Simulation summary

Q: What does optB88-vdW//r²SCAN+rVV10 give for the reaction [C4H9S]* + Hf(OiPr)4 → OiPr* + [C4H9S]Hf(OiPr)3* (Hf(OiPr)4 = tetraisopropoxohafnium) at a full inhibitor layer of butanethiol (bound by BuSH → C4H9S* + ½ H2; 6.1 per nm²) on bare Cu(111) (1.48 nm² cell) (remark: not checked against measurements; a product has no bond to the surface, and might desorb; a surface atom is drawn up, over an unknown barrier)?
A: The reaction energy (from the separated reactants to the adsorbed products) is 1.39 eV.

Task: estimate the HSE06 hybrid DFT result for Mg(Si) in diamond cubic silicon (net spin 1 μB at charge -1 and 0 μB at charge -2).
Answer: mass-weighted displacement ΔQ between the charge states (-1/-2) 1.34 amu^½ Å and largest displacement of an atom between the charge states (-1/-2) 0.14 Å

Task: estimate the LAK with a full core hole on r²SCAN geometries result for an O atom (neighbours Ga at 1.83 Å (which has 4 O), Zn at 1.94 Å (4 O), Ga at 2.07 Å (5 O), In at 2.43 Å (6 O)) in amorphous In-Ga-Zn oxide (In:Ga:Zn = 1:3:2) (defect-free, quenched sample 4, 1 eV broadening, energy scale calibrated to ZnO's measured peak) (remark: such values missed their lab check; a learned potential made the glass).
Answer: onset of the O K-edge absorption (where the cross-section reaches 0.25 Mb) 532.48 eV, centroid of the O K-edge absorption (over 528 to 548 eV) 538.54 eV, peak energy of the O K-edge absorption (1st of 3 peaks) 534.7 eV, peak energy of the O K-edge absorption (2nd of 3 peaks) 542.7 eV and peak energy of the O K-edge absorption (3rd of 3 peaks) 545.2 eV

Task: estimate the r2SCAN meta-GGA result for an O atom (bonded to 1 In and 3 Zn at 1.90 to 2.33 Å) in amorphous In-Ga-Zn oxide (In:Ga:Zn = 1:1:4) (defect-free, quenched sample 3) (remark: such values missed their lab check; a learned potential made the glass).
Answer: quadrupole coupling C_Q of ¹⁷O -0.97 MHz and field-gradient asymmetry η 0.59

Task: estimate the r2SCAN meta-GGA result for Al at the Σ5 (210)[001] symmetric tilt grain boundary in bcc Mo (substituting on the most open Mo site, one solute atom per 0.89 nm²) (remark: this method missed its lab check).
Answer: segregation energy from a substitutional site in bulk Mo (negative if bound) 0.00 eV

Q: What does detailed balance with unit sticking on rev-vdW-DF2 give for SiF4 adsorbed on Mo/Si-terminated tetragonal MoSi2(110) (remark: this method missed its lab check on binding energies)?
A: The log10 of the desorption rate constant in s⁻¹ (200 °C) is 12.5, the log10 of the desorption rate constant in s⁻¹ (300 °C) is 12.8 and the log10 of the desorption rate constant in s⁻¹ (400 °C) is 13.0.

Task: estimate the PBE0-D3(BJ) result for the gas-phase reaction Rh(iPr-amd)(C2H4)2 + H2 → RhH(C2H4)2 + HiPr-amd (iPr-amd: N,N'-diisopropylacetamidinato).
Answer: magnitude of the transition state's imaginary frequency 513 cm-1, H-H distance in the transition state (breaking bond) 0.886 Å, Rh-N distance in the transition state (breaking bond) 2.614 Å, N-H distance in the transition state (forming bond) 1.585 Å and Rh-H distance in the transition state (forming bond) 1.797 Å

Q: What does rev-vdW-DF2 give for the elementary step CNH2* → NH2* + C* on the Ni termination of δ-Ni2Si(100) in the b < a < c cell setting (remark: this method missed its lab check; the surface itself rearranges)?
A: The activation barrier from the adsorbed reactant is 1.32 eV.

Q: What does DLPNO-CCSD(T)/CBS//B3LYP-D4 plus ωB97M-V/SMD solvation with no outer waters give for the anation of [Al(H2O)6]³⁺ by NO3⁻ in aqueous medium to yield [Al(NO3)(H2O)5]²⁺ and H2O (ligand, in any protonation state: nitrate) (remark: the same calculation in ωB97M-V/SMD missed its lab check; the method's mean absolute error on like measurements is 9.5 log units)?
A: The log10 of the binding constant at 25 °C is 3.6.

Task: estimate the ωB97M-V/C-PCM//B3LYP-D4 result for the aqueous cleavage of the Si-O bond of SiF-O at a corner of the cage Si4O6, whose other corners bear H (a cluster model of SiO2) by acid hydrolysis with H3O⁺ (3 further explicit waters, etchant at 1 mol/L, an alternative to the lowest path found, associative path) (remark: this method missed its lab check; probably too high, as the hydronium must stay beside the bond).
Answer: Gibbs energy barrier at 25 °C (largest rise from the reactants or any minimum reached first) 76.7 kJ/mol

Task: estimate the r2SCAN meta-GGA result for the 12 O atoms (those within 4 Å of the defect) at an O vacancy (charge 0; the missing O was bonded to 2 In and 1 Ga; nearest metals In at 1.7 Å, In at 2.1 Å, Ga at 2.4 Å, Ga at 3.1 Å and Ga at 3.4 Å) in non-crystalline InGaZnO4 formed by cooling at 270 kelvin per picosecond (remark: not checked against measurements; a learned potential made the glass; the structure isn't a minimum in HSE06).
Answer: mean initial-state O 1s binding-energy shift (relative to the same atoms without the defect) 0.03 eV

Q: What does DFT (PBEsol) give for layered hexagonal (held flat) Al0.67Sc0.33N with Y on 16.7% of the cation sites (stress-free, one quasi-random Al24Sc16Y8N48 cell) (remark: not checked against measurements)?
A: The energy relative to the wurtzite phase is 58.1 meV per formula unit.

Q: What does ωB97X-D3(BJ) give for gaseous BCl2Br⁻ (doublet, anion of: bromodichloroborane)?
A: The harmonic wavenumber (mode 1 of 6 in ascending order) is 181 cm-1, the harmonic wavenumber (mode 2 of 6 in ascending order) is 187 cm-1, the harmonic wavenumber (mode 3 of 6 in ascending order) is 290 cm-1, the harmonic wavenumber (mode 4 of 6 in ascending order) is 472 cm-1, the harmonic wavenumber (mode 5 of 6 in ascending order) is 661 cm-1 and the harmonic wavenumber (mode 6 of 6 in ascending order) is 727 cm-1.

Q: What does PBE0-D3(BJ)/SMD//B3LYP-D4 give for the aqueous cleavage of the Si-O bond of SiF2-O in the ring SiF2O(SiH2O)4 (a cluster model of SiO2) by OH⁻ (3 further explicit waters, etchant at 1 mol/L, associative path) (remark: this method missed its lab check)?
A: The Gibbs energy of the reactant complex relative to the separated reactants (25 °C) is 41.4 kJ/mol, the Gibbs energy of the intermediate relative to the separated reactants (adduct, 25 °C) is -52.0 kJ/mol, the Gibbs energy of the second transition state relative to the separated reactants (Si-O breaks, 25 °C) is 4.1 kJ/mol and the Gibbs energy of the product complex relative to the separated reactants (25 °C) is -41.5 kJ/mol.

Q: What does r²SCAN+rVV10 give for an N atom (in C2H6N; bonded to 2 C, and to Ir of the surface) of reacted ZrCp(NMe2)3 (split into C9H17N2Zr (on Ir) and C2H6N (on Ir)) on bare Ir(111) (coverage 0.98 per nm²) (remark: other products may be lower)?
A: The shortest bond length N-C is 1.43 Å, the longest bond length N-C is 1.44 Å, the bond length N-Ir (to the surface) is 1.97 Å and the height above the adsorbate-free surface's top heavy atom is 2.1 Å.

Task: estimate the ωB97M-V/SMD//B3LYP-D4 result for Si-C bond breaking in the Si(CH2SiH3)F2-CH2SiH3 model cluster for SiC or SiCO (etchant: HF, solvent: water) (3 further explicit waters, etchant at 1 mol/L, associative path) (remark: this method missed its lab check).
Answer: Gibbs energy of the reactant complex relative to the separated reactants (25 °C) 32.9 kJ/mol, Gibbs energy of the first transition state relative to the separated reactants (Si-F forms and H transfer, 25 °C) 41.3 kJ/mol, Gibbs energy of the intermediate relative to the separated reactants (adduct, 25 °C) 39.8 kJ/mol, Gibbs energy of the second transition state relative to the separated reactants (Si-C breaks and 2 H transfers, 25 °C) 156.7 kJ/mol and Gibbs energy of the product complex relative to the separated reactants (25 °C) -46.2 kJ/mol